First-principles data

[r²SCAN] B2 RhAl (space group Pm-3m): resistivity temperature coefficient α at 300 K = 0.39 % per K, electrical resistivity at 77 K = 0.48 micro-ohm cm, ρ_wire (8 nm, 300 K, best of three axes) = 36 micro-ohm cm, current-weighted electron mean free path at 300 K = 59 nm, τ_Drude (300 K) = 47 fs, electronic thermal conductivity LσT at 300 K (Wiedemann–Franz) = 170 W/mK
[r²SCAN] rock salt TaC: resistivity temperature coefficient α at 300 K = 0.39 % per K, electrical resistivity at 77 K = 3.2 micro-ohm cm, ρ_wire (8 nm, 300 K, best of three axes) = 24 micro-ohm cm, current-weighted electron mean free path at 300 K = 3.7 nm, τ_Drude (300 K) = 3.6 fs, electronic thermal conductivity LσT at 300 K (Wiedemann–Franz) = 38 W/mK
[PBEsol with spin–orbit coupling] Ni2 Sn1 Y2 (space group Immm): resistivity temperature coefficient α at 300 K = 0.35 % per K, electrical resistivity at 77 K = 6.5 micro-ohm cm, ρ_wire (8 nm, 300 K, best of three axes) = 43 micro-ohm cm, current-weighted electron mean free path at 300 K = 4.8 nm, τ_Drude (300 K) = 11 fs, electronic thermal conductivity LσT at 300 K (Wiedemann–Franz) = 21 W/mK
[r²SCAN] CaRh2 (space group Fd-3m): resistivity temperature coefficient α at 300 K = 0.35 % per K, electrical resistivity at 77 K = 15 micro-ohm cm, ρ_wire (8 nm, 300 K, best of three axes) = 91 micro-ohm cm, current-weighted electron mean free path at 300 K = 2.1 nm, τ_Drude (300 K) = 2.8 fs, electronic thermal conductivity LσT at 300 K (Wiedemann–Franz) = 9.8 W/mK
[r²SCAN] CaBe2Ge2-type LaNi2As2: resistivity temperature coefficient α at 300 K = 0.34 % per K, electrical resistivity at 77 K = 11 micro-ohm cm, ρ_wire (8 nm, 300 K, best of three axes) = 73 micro-ohm cm, current-weighted electron mean free path at 300 K = 6.7 nm, τ_Drude (300 K) = 7.6 fs, electronic thermal conductivity LσT at 300 K (Wiedemann–Franz) = 15 W/mK
[r²SCAN] Ir1 Mg3 (space group P6_3cm): resistivity temperature coefficient α at 300 K = 0.36 % per K, electrical resistivity at 77 K = 2.2 micro-ohm cm, ρ_wire (8 nm, 300 K, best of three axes) = 21 micro-ohm cm, current-weighted electron mean free path at 300 K = 16 nm, τ_Drude (300 K) = 19 fs, electronic thermal conductivity LσT at 300 K (Wiedemann–Franz) = 58 W/mK
[PBEsol with spin–orbit coupling] As1 Sb2 Te1 (space group R-3m): resistivity temperature coefficient α at 300 K = 0.34 % per K, electrical resistivity at 77 K = 4.1 micro-ohm cm, ρ_wire (8 nm, 300 K, best of three axes) = 29 micro-ohm cm, current-weighted electron mean free path at 300 K = 4.3 nm, τ_Drude (300 K) = 3.2 fs, electronic thermal conductivity LσT at 300 K (Wiedemann–Franz) = 39 W/mK
[PBEsol with spin–orbit coupling] Pd1 Pt2 Sn4 (space group R-3m): resistivity temperature coefficient α at 300 K = 0.34 % per K, electrical resistivity at 77 K = 2.6 micro-ohm cm, ρ_wire (8 nm, 300 K, best of three axes) = 22 micro-ohm cm, current-weighted electron mean free path at 300 K = 11 nm, τ_Drude (300 K) = 11 fs, electronic thermal conductivity LσT at 300 K (Wiedemann–Franz) = 58 W/mK
[r²SCAN] Ca1 Ga1 (space group Cmcm): resistivity temperature coefficient α at 300 K = 0.34 % per K, electrical resistivity at 77 K = 9.2 micro-ohm cm, ρ_wire (8 nm, 300 K, best of three axes) = 32 micro-ohm cm, current-weighted electron mean free path at 300 K = 5.0 nm, τ_Drude (300 K) = 6.4 fs, electronic thermal conductivity LσT at 300 K (Wiedemann–Franz) = 17 W/mK
[PBEsol with spin–orbit coupling] pyrite-type PtBi2 (space group Pa-3): resistivity temperature coefficient α at 300 K = 0.34 % per K, electrical resistivity at 77 K = 8.0 micro-ohm cm, ρ_wire (8 nm, 300 K, best of three axes) = 110 micro-ohm cm, current-weighted electron mean free path at 300 K = 16 nm, τ_Drude (300 K) = 29 fs, electronic thermal conductivity LσT at 300 K (Wiedemann–Franz) = 20 W/mK
[r²SCAN] La2 Ni1 Pt3 Si4 (space group P-4m2): resistivity temperature coefficient α at 300 K = 0.35 % per K, electrical resistivity at 77 K = 9.7 micro-ohm cm, ρ_wire (8 nm, 300 K, best of three axes) = 48 micro-ohm cm, current-weighted electron mean free path at 300 K = 3.2 nm, τ_Drude (300 K) = 5.2 fs, electronic thermal conductivity LσT at 300 K (Wiedemann–Franz) = 15 W/mK
[r²SCAN] Cu1 Ge3 Sr2 (space group Fmmm): resistivity temperature coefficient α at 300 K = 0.35 % per K, electrical resistivity at 77 K = 10 micro-ohm cm, ρ_wire (8 nm, 300 K, best of three axes) = 110 micro-ohm cm, current-weighted electron mean free path at 300 K = 14 nm, τ_Drude (300 K) = 30 fs, electronic thermal conductivity LσT at 300 K (Wiedemann–Franz) = 13 W/mK
[r²SCAN] NiAs-type TiAs: resistivity temperature coefficient α at 300 K = 0.38 % per K, electrical resistivity at 77 K = 4.0 micro-ohm cm, ρ_wire (8 nm, 300 K, best of three axes) = 28 micro-ohm cm, current-weighted electron mean free path at 300 K = 4.2 nm, τ_Drude (300 K) = 12 fs, electronic thermal conductivity LσT at 300 K (Wiedemann–Franz) = 22 W/mK
[r²SCAN] Al3 Dy2 Si2 (space group C2/m): resistivity temperature coefficient α at 300 K = 0.39 % per K, electrical resistivity at 77 K = 1.8 micro-ohm cm, ρ_wire (8 nm, 300 K, best of three axes) = 39 micro-ohm cm, current-weighted electron mean free path at 300 K = 14 nm, τ_Drude (300 K) = 17 fs, electronic thermal conductivity LσT at 300 K (Wiedemann–Franz) = 47 W/mK
[r²SCAN] B12 Hf1 (space group Fm-3m): resistivity temperature coefficient α at 300 K = 0.37 % per K, electrical resistivity at 77 K = 6.0 micro-ohm cm, ρ_wire (8 nm, 300 K, best of three axes) = 39 micro-ohm cm, current-weighted electron mean free path at 300 K = 4.5 nm, τ_Drude (300 K) = 3.7 fs, electronic thermal conductivity LσT at 300 K (Wiedemann–Franz) = 25 W/mK
[r²SCAN] Co3 Sc2 V1 (space group R-3m): resistivity temperature coefficient α at 300 K = 0.39 % per K, electrical resistivity at 77 K = 1.8 micro-ohm cm, ρ_wire (8 nm, 300 K, best of three axes) = 25 micro-ohm cm, current-weighted electron mean free path at 300 K = 6.3 nm, τ_Drude (300 K) = 15 fs, electronic thermal conductivity LσT at 300 K (Wiedemann–Franz) = 42 W/mK